Simulation summary

Re1 Se4 W1, freestanding sheet by LDA -> DOS near EF (about ±0.2 eV) 0.229 states/eV per atom
Al1 Ga2 O6 Sc1 (P4/mmm, No. 123) by r2SCAN -> DOS near EF (about ±0.2 eV) 0.534 states/eV per atom